First-principles data

1. CaF2 (space group Fm-3m), Co substitutional on Ca: HSE06 (remark: this charge state isn't settled) dNN(Co–F) at q = +2 1.77 Å, Δr(Co) from the lattice site, q = +2 0.46 Å, dNN(Co–F) at q = +1 1.88 Å, Δr(Co) from the lattice site, q = +1 0.16 Å, dNN(Co–F) at q = -1 2.34 Å, Δr(Co) from the lattice site, q = -1 0.05 Å